Formula & Functional & Dopant-induced volume change ΔV [Å^3] & Energy left over after taking out the dopant atom [eV] & Size of the volume change retained after the dopant is taken out [Å^3] \\
\hline
In-doped a-Ti$_{0.33}$Si$_{0.67}$/Si contact (sample 2, dopant on Si site 1 in plane 3, with 4 Si neighbors) & r2SCAN meta-GGA & 2.10 & -1e-05 & 0.29 \\